When Mg3ZnO4 in Pm-3m (+1.6% biaxial strain in the (001) plane, other dimensions held) is calculated with DFT (PBE), the ε(0) is 16.1. When ScAlN2 in P3m1, No. 156 (cell parameters taken from AlGaN2) is calculated with r2SCAN meta-GGA, the ε(0) is 9.7. We ran DFT (PBE) on InScAl2N4 in P3m1, No. 156 (at 9 gigapascals) and found that its ε(0) is 10.7. When MgCdTe2 in P3m1, No. 156 (-0.75% isotropic strain within the (0001) plane) is calculated with DFT (PBEsol), the ε(0) is 9.4. When Mg2ZnO3 in C2/m, No. 12 (-1% isotropic strain within the (001) plane) is calculated with DFT (PBEsol), the ε(0) is 13.3. As measured, Mg2SiO4 (olivine, Pnma) at ambient pressure has a static permittivity of 6. We ran DFT (PBEsol) on forsterite (magnesium orthosilicate) (at 1.5 gigapascals) and found that its ε(0) is 6.9. As measured, MgTe (P63mc) has a static permittivity of 6.1 (β, wurtzite). When wurtzite magnesium telluride (input geometry: Cmc2_1, No. 36) is calculated with DFT (PBEsol), the ε(0) is 7.9. We ran DFT (PBE) on CuAu-ordered InGaP2 (+2% isotropic strain within the (001) plane) (remark: doubtful) and found that its ε(0) is 15.5. In experiments on CdS (P63mc) at ambient pressure, the static permittivity is 8.9 (300 K). When wurtzite cadmium sulphide in P63mc, No. 186 (at 3 gigapascals) is calculated with DFT (PBEsol) (remark: doubtful), the ε(0) is 9.1. Measurements on unstrained HfO2 (phase not stated) find a static permittivity of 25 (298 K). When t-hafnia (+1.5% isotropic strain within the (001) plane) is calculated with DFT-LDA, the ε(0) is 88.5. When YSi2TaO8 in I-4m2 is calculated with DFT (PBEsol), the ε(0) is 12.5. Measurements on LiBr (Fm-3m) find a static permittivity of 13.33. We ran r2SCAN meta-GGA on B1 lithium bromide and found that its ε(0) is 14.3. When AlBN2 in P3m1 is calculated with DFT (PBE), the ε(0) is 10.7. We ran DFT (PBE) on ScGaN2 in R-3m, No. 166 (+1% isotropic strain within the (0001) plane) and found that its ε(0) is 58.8. In experiments on unstrained LaAlO3 (perovskite, R-3c), the static permittivity is 23 (ceramic, at microwave frequency). When rhombohedral LAO (+1% isotropic strain within the (11-20) plane) is calculated with DFT (PBEsol), the ε(0) is 28.0. When Na3TaS4 in P-43m is calculated with DFT (PBEsol), the ε(0) is 3.2.